DFT results

LAK on r²SCAN geometries gives an In atom (bonded to 5 O; to 6 O without the defect; 3.37 Å from the defect) at an O vacancy with one H 3.9 Å away (charge -1; as H on metal; the missing O was bonded to 2 In and 1 Ga; the metals nearest to the vacant site are In at 1.6 Å, In at 2.0 Å, In at 2.9 Å, In at 3.5 Å and Ga at 3.5 Å) in low-density a-InGaZnO4 (ρ = 5.24 g/cm³) (remark: such values missed their lab check, which had only other elements; a learned potential made the glass; metals trap two of the electrons, and in HSE06 such forms are almost never as stable as charge +1) an indium-115 quadrupolar coupling C_Q of 278 MHz.
r2SCAN gives an In atom (bonded to 5 O at 2.10 to 2.24 Å) in amorphous In-Zn oxide (In:Zn = 1:2) (defect-free, quenched sample 6) (remark: such values missed their lab check, which had only other elements; a learned potential made the glass) an indium-115 quadrupolar coupling C_Q of 156 MHz and an asymmetry η_Q of the quadrupole coupling tensor of 0.51.
HSE06 on r²SCAN geometries gives an In atom (bonded to 5 O; to 6 O without the defect; 3.90 Å from the defect) at interstitial H (charge -1; as a hydroxyl; nearest metals In at 2.6 Å, In at 2.7 Å, In at 2.7 Å, In at 2.8 Å and In at 2.9 Å) in amorphous In2O3 (a-In2O3) (remark: such values missed their lab check, which had only other elements; a learned potential made the glass; it may ionize in a larger cell; metals trap two of the electrons, and in HSE06 such forms are almost never as stable as charge +1; includes a lasting rearrangement of the glass) an indium-115 quadrupolar coupling C_Q of 179 MHz.
HSE06 on r²SCAN geometries predicts that an In atom (bonded to 5 O; 3.31 Å from the defect) at two interstitial H from a split H2 (charge 0; as one H on metal and a hydroxyl; the metals nearest to either H are In at 1.9 Å, In at 2.0 Å, In at 2.5 Å, In at 2.6 Å and In at 2.7 Å) in amorphous In-Ga-Zn oxide (In:Ga:Zn = 10:1:1) (remark: such values missed their lab check, which had only other elements; a learned potential made the glass) has an indium-115 quadrupolar coupling C_Q of -398 MHz.
r2SCAN gives an In atom (neighbours O at 2.12, 2.17, 2.18, 2.26 and 2.31 Å; H at 1.94 Å; nearest metal Zn at 3.22 Å; 1.94 Å from the defect) at interstitial H (charge -1; as H on metal; nearest metals In at 1.9 Å, In at 2.0 Å, In at 2.9 Å, In at 3.1 Å and In at 3.3 Å) in amorphous In-Zn-O with In:Zn = 5:1 (remark: such values missed their lab check, which had only other elements; a learned potential made the glass; usually not the lowest form at this charge; includes a lasting rearrangement of the glass) an indium-115 quadrupolar coupling C_Q of 178 MHz and an asymmetry η_Q of the quadrupole coupling tensor of 0.56.
r2SCAN predicts that an In atom (bonded to 6 O at 2.08 to 2.54 Å) in amorphous In-Ga-Zn-O (In:Ga:Zn = 3:2:1) (defect-free, quenched sample 8) (remark: such values missed their lab check, which had only other elements; a learned potential made the glass) has an indium-115 quadrupolar coupling C_Q of 273 MHz and an asymmetry η_Q of the quadrupole coupling tensor of 0.28.
LAK on r²SCAN geometries gives an In atom (with a share of the trapped electrons; neighbours O at 2.12, 2.14, 2.21 and 2.33 Å; nearest metal In at 2.91 Å; 1.77 Å from the defect) at an O vacancy (charge 0; the missing O was bonded to 2 In and 1 Ga; nearest metals In at 1.3 Å, In at 1.8 Å, Ga at 2.9 Å, Zn at 3.3 Å and Zn at 3.5 Å) in amorphous In-Ga-Zn-O (In:Ga:Zn = 1:3:2) (remark: such values missed their lab check, which had only other elements; a learned potential made the glass) an indium-115 quadrupolar coupling C_Q of -186 MHz and an asymmetry η_Q of the quadrupole coupling tensor of 0.86.
r2SCAN gives an In atom (bonded to 6 O; 3.46 Å from the defect) at an O vacancy holding one H (charge +1; as H on metal; the missing O was bonded to 3 Ga; nearest metals Ga at 2.0 Å, Ga at 2.1 Å, Ga at 2.2 Å, In at 3.5 Å and In at 3.7 Å) in amorphous In-Ga-O with In:Ga = 1:5 (remark: such values missed their lab check, which had only other elements; a learned potential made the glass) an indium-115 quadrupolar coupling C_Q of 175 MHz and an asymmetry η_Q of the quadrupole coupling tensor of 0.72.
LAK on r²SCAN geometries predicts that an In atom (with a share of the trapped electrons; neighbours O at 2.10, 2.13, 2.18 and 2.47 Å; H at 2.29 Å; nearest metal In at 3.18 Å; 1.85 Å from the defect) at an O vacancy holding one H (charge -1; as H on metal; the missing O was bonded to 4 In; nearest metals In at 1.9 Å, In at 1.9 Å, In at 2.2 Å, In at 2.7 Å and In at 3.9 Å) in amorphous In-Ga-Zn-O (In:Ga:Zn = 4:1:1) (remark: such values missed their lab check, which had only other elements; a learned potential made the glass; it may ionize in a larger cell; metals trap two of the electrons, and in HSE06 such forms are almost never as stable as charge +1) has an indium-115 quadrupolar coupling C_Q of 258 MHz and an asymmetry η_Q of the quadrupole coupling tensor of 0.06.
r2SCAN predicts that an In atom (bonded to 6 O and 1 H; to 6 O without the defect; 2.43 Å from the defect) at an O vacancy holding one H (charge -1; as H on metal; the missing O was bonded to 2 In and 1 Ga; nearest metals In at 1.6 Å, Ga at 1.8 Å, In at 2.2 Å, In at 3.5 Å and In at 3.5 Å) in amorphous In-Ga-O with In:Ga = 2:1 (remark: such values missed their lab check, which had only other elements; a learned potential made the glass; it may ionize in a larger cell; metals trap two of the electrons, and in HSE06 such forms are almost never as stable as charge +1; the sign means little, as η is near 1) has an indium-115 quadrupolar coupling C_Q of -245 MHz and an asymmetry η_Q of the quadrupole coupling tensor of 0.93.
r2SCAN gives an In atom (bonded to 6 O; 3.54 Å from the defect) at interstitial H (charge -1; as H on metal; nearest metals Zn at 1.6 Å, Zn at 1.9 Å, Ga at 2.5 Å, Zn at 2.6 Å and Ga at 3.0 Å) in amorphous In-Ga-Zn-O (In:Ga:Zn = 1:1:2) (remark: such values missed their lab check, which had only other elements; a learned potential made the glass; usually not the lowest form at this charge) an indium-115 quadrupolar coupling C_Q of -155 MHz and an asymmetry η_Q of the quadrupole coupling tensor of 0.62.
LAK on r²SCAN geometries gives an In atom (bonded to 5 O; to 6 O without the defect; 2.25 Å from the defect) at an O vacancy (charge 0; the missing O was bonded to 1 In, 1 Ga and 1 Zn; nearest metals Ga at 1.7 Å, Zn at 1.7 Å, In at 2.2 Å, In at 3.0 Å and Zn at 3.3 Å) in amorphous In-Ga-Zn-O (In:Ga:Zn = 2:1:3) (remark: such values missed their lab check, which had only other elements; a learned potential made the glass) an indium-115 quadrupolar coupling C_Q of 184 MHz.
r2SCAN gives an In atom (with a share of the trapped electrons; neighbours O at 2.06, 2.09 and 2.13 Å; nearest metal Zn at 2.76 Å; 1.78 Å from the defect) at an O vacancy (charge 0; the missing O was bonded to 1 In and 2 Zn; nearest metals Zn at 1.6 Å, Zn at 1.7 Å, In at 1.8 Å, Zn at 2.8 Å and In at 3.0 Å) in amorphous In-Ga-Zn oxide (In:Ga:Zn = 1:1:4) (remark: such values missed their lab check, which had only other elements; a learned potential made the glass; the sign means little, as η is near 1) an indium-115 quadrupolar coupling C_Q of -151 MHz and an asymmetry η_Q of the quadrupole coupling tensor of 0.98.
HSE06 on r²SCAN geometries predicts that an In atom (bonded to 6 O; 2.64 Å from the defect) at interstitial H (charge +1; as a hydroxyl; nearest metals Ga at 2.5 Å, In at 2.6 Å, Ga at 2.7 Å, In at 2.9 Å and Ga at 2.9 Å) in amorphous In-Ga-Zn oxide (In:Ga:Zn = 2:3:1) (remark: such values missed their lab check, which had only other elements; a learned potential made the glass; the sign means little, as η is near 1) has an indium-115 quadrupolar coupling C_Q of -363 MHz.
HSE06 on r²SCAN geometries predicts that an In atom (bonded to 6 O at 2.10 to 2.27 Å) in amorphous In-Ga oxide (In:Ga = 1:1) (defect-free, quenched sample 6) (remark: such values missed their lab check, which had only other elements; a learned potential made the glass) has an indium-115 quadrupolar coupling C_Q of 159 MHz.
r2SCAN predicts that an In atom (bonded to 6 O; 3.58 Å from the defect) at interstitial H (charge -1; as H on metal; nearest metals In at 1.9 Å, In at 1.9 Å, Ga at 3.2 Å, Ga at 3.3 Å and Ga at 3.3 Å) in amorphous In-Ga-Zn-O (In:Ga:Zn = 3:1:1) (remark: such values missed their lab check, which had only other elements; a learned potential made the glass; usually not the lowest form at this charge) has an indium-115 quadrupolar coupling C_Q of 221 MHz and an asymmetry η_Q of the quadrupole coupling tensor of 0.64.
HSE06 on r²SCAN geometries gives an In atom (with a share of the trapped electrons; neighbours O at 2.05, 2.21 and 2.22 Å; nearest metal Zn at 2.71 Å; 3.73 Å from the defect) at interstitial H (charge -1; as a hydroxyl; nearest metals In at 2.7 Å, Zn at 2.7 Å, Zn at 2.7 Å, Ga at 2.9 Å and Zn at 3.0 Å) in amorphous In-Ga-Zn-O (In:Ga:Zn = 2:1:2) (remark: such values missed their lab check, which had only other elements; a learned potential made the glass; metals trap two of the electrons, and in HSE06 such forms are almost never as stable as charge +1; includes a lasting rearrangement of the glass) an indium-115 quadrupolar coupling C_Q of -449 MHz and an asymmetry η_Q of the quadrupole coupling tensor of 0.39.
LAK on r²SCAN geometries predicts that an In atom (with a share of the trapped electrons; neighbours O at 2.03, 2.15 and 2.17 Å; nearest metal Zn at 2.50 Å; 1.77 Å from the defect) at an O vacancy with one H 3.4 Å away (charge -1; as H on metal; the missing O was bonded to 4 Zn; the metals nearest to the vacant site are In at 1.8 Å, Zn at 1.9 Å, Zn at 1.9 Å, Zn at 2.7 Å and Zn at 3.1 Å) in amorphous In-Zn-O with In:Zn = 1:3 (remark: such values missed their lab check, which had only other elements; a learned potential made the glass; it may ionize in a larger cell; metals trap two of the electrons, and in HSE06 such forms are almost never as stable as charge +1) has an indium-115 quadrupolar coupling C_Q of -385 MHz and an asymmetry η_Q of the quadrupole coupling tensor of 0.61.
LAK on r²SCAN geometries predicts that an In atom (with a share of the trapped electrons; neighbours O at 2.13, 2.15, 2.18 and 2.20 Å; nearest metal In at 2.81 Å; 4.08 Å from the defect) at interstitial H (charge -1; as a hydroxyl; nearest metals In at 2.4 Å, In at 2.5 Å, In at 2.6 Å, Zn at 2.6 Å and In at 2.9 Å) in amorphous In-Zn-O with In:Zn = 2:1 (remark: such values missed their lab check, which had only other elements; a learned potential made the glass; the structure isn't a minimum in HSE06; it may ionize in a larger cell; metals trap two of the electrons, and in HSE06 such forms are almost never as stable as charge +1; includes a lasting rearrangement of the glass) has an indium-115 quadrupolar coupling C_Q of 206 MHz and an asymmetry η_Q of the quadrupole coupling tensor of 0.34.
HSE06 on r²SCAN geometries predicts that an In atom (bonded to 6 O; 2.38 Å from the defect) at an O vacancy (charge +2; the missing O was bonded to 3 In and 1 Ga; nearest metals In at 2.4 Å, In at 2.5 Å, In at 2.5 Å, Ga at 2.5 Å and Ga at 3.2 Å) in amorphous In-Ga-Zn-O (In:Ga:Zn = 1:4:1) (remark: such values missed their lab check, which had only other elements; a learned potential made the glass; includes a lasting rearrangement of the glass) has an indium-115 quadrupolar coupling C_Q of -219 MHz.
r2SCAN gives an In atom (bonded to 6 O; 3.09 Å from the defect) at interstitial H (charge +1; as a hydroxyl; nearest metals In at 2.6 Å, In at 2.7 Å, In at 2.7 Å, In at 2.8 Å and In at 2.9 Å) in amorphous In-Zn-O with In:Zn = 1:1 (remark: such values missed their lab check, which had only other elements; a learned potential made the glass) an indium-115 quadrupolar coupling C_Q of 150 MHz and an asymmetry η_Q of the quadrupole coupling tensor of 0.38.
HSE06 on r²SCAN geometries gives an In atom (bonded to 6 O; to 5 O without the defect; 2.80 Å from the defect) at interstitial H (charge -1; as a hydroxyl; nearest metals Ga at 2.4 Å, Ga at 2.5 Å, Ga at 2.6 Å, Ga at 2.6 Å and In at 2.8 Å) in amorphous In-Ga-O with In:Ga = 1:2 (remark: such values missed their lab check, which had only other elements; a learned potential made the glass; metals trap two of the electrons, and in HSE06 such forms are almost never as stable as charge +1; includes a lasting rearrangement of the glass; the sign means little, as η is near 1) an indium-115 quadrupolar coupling C_Q of -249 MHz.
r2SCAN predicts that an In atom (bonded to 5 O; 2.57 Å from the defect) at interstitial H (charge -1; as a hydroxyl; nearest metals Zn at 2.6 Å, Zn at 2.6 Å, In at 2.6 Å, In at 2.6 Å and Ga at 2.7 Å) in amorphous In-Ga-Zn-O (In:Ga:Zn = 5:1:3) (remark: such values missed their lab check, which had only other elements; a learned potential made the glass; metals trap two of the electrons, and in HSE06 such forms are almost never as stable as charge +1; includes a lasting rearrangement of the glass; the sign means little, as η is near 1) has an indium-115 quadrupolar coupling C_Q of 169 MHz and an asymmetry η_Q of the quadrupole coupling tensor of 0.93.